RPBE run on TiNbB3 (space group Cmcm), (010) surface (remark: on (010), next to Nb) finished: activation barrier E_a for NH3(ads) dissociation calculated with the RPBE functional = 0.55 eV, E_TS for NH3 dissociation in RPBE = -0.24 eV, final-state energy E_FS for NH3 dissociation (adjacent fragments, RPBE) = -1.97 eV
RPBE run on TmCoC2 (space group Amm2), (100) surface (remark: on (100), nearest to Co and Tm) finished: activation barrier E_a for NH3(ads) dissociation calculated with the RPBE functional = 0.70 eV, E_TS for NH3 dissociation in RPBE = -0.19 eV, final-state energy E_FS for NH3 dissociation (adjacent fragments, RPBE) = -1.15 eV